Computed values

formula, space group, case, theory, remark, result
monoclinic F6KRb2Y, -, electrons in the conduction band, r2SCAN + SOC, -, thermoelectric power (TEP) at room temperature with doping of 1e+18 per cubic centimetre -414 μV/K; thermoelectric power (TEP) at room temperature with doping of 1e+19 per cubic centimetre -223 μV/K; thermoelectric power (TEP) at room temperature with doping of 1e+20 per cubic centimetre -73 μV/K
21H-SiC, P3m1, electrons, r2SCAN + SOC, -, thermoelectric power (TEP) at room temperature with doping of 1e+18 per cubic centimetre -437 μV/K; thermoelectric power (TEP) at room temperature with doping of 1e+19 per cubic centimetre -239 μV/K; thermoelectric power (TEP) at room temperature with doping of 1e+20 per cubic centimetre -60 μV/K
AgIn5S4Se4, P-42m, hole carriers, r2SCAN + SOC, "The undoped crystal's own electrons and holes change the coefficient by 10 μV/K or more up to 10¹⁸ per cm³ at 600 K and up to 10¹⁹ at 900 K, and the second set's often at heavier doping and lower temperature too. Those values, of which some even have their sign reversed, hang on the gap, and on giving electrons and holes the same relaxation time. r2SCAN usually makes a gap too narrow. HSE06 gives these bands a gap of 1.21 eV", thermoelectric power (TEP) at room temperature with doping of 1e+18 per cubic centimetre 664 μV/K; thermoelectric power (TEP) at room temperature with doping of 1e+19 per cubic centimetre 466 μV/K; thermoelectric power (TEP) at room temperature with doping of 1e+20 per cubic centimetre 268 μV/K; thermoelectric power (TEP) at room temperature with doping of 1e+21 per cubic centimetre 80 μV/K
CuMgSe3Y, P21/m, electrons in the conduction band, r2SCAN + SOC, "The undoped crystal's own electrons and holes change the coefficient by 10 μV/K or more up to 10¹⁸ per cm³ at 900 K, and the second set's often at heavier doping and lower temperature too. Those values hang on the gap, and on giving electrons and holes the same relaxation time. r2SCAN usually makes a gap too narrow. HSE06 gives these bands a gap of 1.54 eV", thermoelectric power (TEP) at room temperature with doping of 1e+18 per cubic centimetre -408 μV/K; thermoelectric power (TEP) at room temperature with doping of 1e+19 per cubic centimetre -217 μV/K; thermoelectric power (TEP) at room temperature with doping of 1e+20 per cubic centimetre -71 μV/K
Mg3Se2S, Cc, holes, r2SCAN + SOC, -, thermoelectric power (TEP) at room temperature with doping of 1e+18 per cubic centimetre 627 μV/K; thermoelectric power (TEP) at room temperature with doping of 1e+19 per cubic centimetre 431 μV/K; thermoelectric power (TEP) at room temperature with doping of 1e+20 per cubic centimetre 247 μV/K; thermoelectric power (TEP) at room temperature with doping of 1e+21 per cubic centimetre 99 μV/K
As2Ca3P, P-62m, hole carriers, r2SCAN + SOC, "The undoped crystal's own electrons and holes change the coefficient by 10 μV/K or more up to 10¹⁹ per cm³ at 300 K, up to 10²⁰ at 600 K and up to 10²⁰ at 900 K, and the second set's often at heavier doping and lower temperature too. Those values, of which some even have their sign reversed, hang on the gap, and on giving electrons and holes the same relaxation time. r2SCAN usually makes a gap too narrow. HSE06 gives these bands a gap of 0.37 eV", thermoelectric power (TEP) at room temperature with doping of 1e+18 per cubic centimetre -143 μV/K; thermoelectric power (TEP) at room temperature with doping of 1e+19 per cubic centimetre 146 μV/K; thermoelectric power (TEP) at room temperature with doping of 1e+20 per cubic centimetre 87 μV/K; thermoelectric power (TEP) at room temperature with doping of 1e+21 per cubic centimetre 30 μV/K
NbO10V3, P-4m2, electrons in the conduction band, r2SCAN + SOC, -, thermoelectric power (TEP) at room temperature with doping of 1e+18 per cubic centimetre -651 μV/K; thermoelectric power (TEP) at room temperature with doping of 1e+19 per cubic centimetre -453 μV/K; thermoelectric power (TEP) at room temperature with doping of 1e+20 per cubic centimetre -255 μV/K; thermoelectric power (TEP) at room temperature with doping of 1e+21 per cubic centimetre -72 μV/K
ordered Mg0.8Cd0.2Te, P3m1, hole carriers, r2SCAN + SOC, -, thermoelectric power (TEP) at room temperature with doping of 1e+18 per cubic centimetre 359 μV/K; thermoelectric power (TEP) at room temperature with doping of 1e+19 per cubic centimetre 170 μV/K; thermoelectric power (TEP) at room temperature with doping of 1e+20 per cubic centimetre 63 μV/K; thermoelectric power (TEP) at room temperature with doping of 1e+21 per cubic centimetre 25 μV/K
Li5O5Sb, C2/m, hole carriers, r2SCAN + SOC, -, thermoelectric power (TEP) at room temperature with doping of 1e+18 per cubic centimetre 710 μV/K; thermoelectric power (TEP) at room temperature with doping of 1e+19 per cubic centimetre 513 μV/K; thermoelectric power (TEP) at room temperature with doping of 1e+20 per cubic centimetre 325 μV/K; thermoelectric power (TEP) at room temperature with doping of 1e+21 per cubic centimetre 174 μV/K
CNdRh3, Pm-3m, electrons in the conduction band, HSE06 hybrid DFT, -, thermoelectric power (TEP) at room temperature with doping of 1e+18 per cubic centimetre -5 μV/K; thermoelectric power (TEP) at room temperature with doping of 1e+19 per cubic centimetre -5 μV/K; thermoelectric power (TEP) at room temperature with doping of 1e+20 per cubic centimetre -5 μV/K; thermoelectric power (TEP) at room temperature with doping of 1e+21 per cubic centimetre -5 μV/K